Calculated properties

Formula  Space group  Case  Theory  Remark  Result
In14CrGe6S28  P1, #1  -  r²SCANh  the magnetic order is undecided  net magnetic moment 0.08 μB/atom
Ca6Si3O11(OH)2  P-1, #2  -  HSE06  -  theoretical least direct gap 6.34 eV
Cd(NH3)2Cl2  C2/m  -  HSE06  -  theoretical band gap 5.08 eV
Pa2C  P-3m1, #164  -  r2SCAN  -  density 13.06 g/cm³; energy above competing phases 179 meV/atom; cohesive energy 6.99 eV/atom; states at Fermi level 1.43 per eV per atom
LiAlSnSiN4  P21/c  interstitial H  r2SCAN  may include the filling of a band  binding energy of one added H atom -1.92 eV
Cs4Mg3H10  I4/mmm, #139  -  r²SCAN+rVV10  -  density 3.62 g/cm³; energy above competing phases 38 meV/atom; cohesive energy 2.21 eV/atom
Al4Si3O12  I-42d, #122  -  HSE06  -  theoretical band gap 7.50 eV
Ti4Ru3Pt  Pmmm, #47  -  r2SCAN  -  shear modulus 80 GPa; Young's modulus 215 GPa
Hf2N2Te  Immm  -  a search for surface states (r²SCAN)  -  theoretical part of the gap that surface states fill 0.00 eV; theoretical reach of filled surface states into the gap 0.00 eV; theoretical reach of empty surface states into the gap 0.00 eV
Cu4WO5  I-4, #82  -  r²SCAN+U+rVV10  -  bulk modulus 35 GPa
ordered Mg1.5Hg0.5Pt3Ga  I4/mmm, #139  -  PBEsol  -  formation energy -0.67 eV/atom
LiTaO2  R3m, #160  -  PBEsol  -  shear modulus 88 GPa; Young's modulus 225 GPa